CaMg5Sb4 in P-3m1 was studied in HSE06, where its calculated electronic band gap equals 0.84 eV.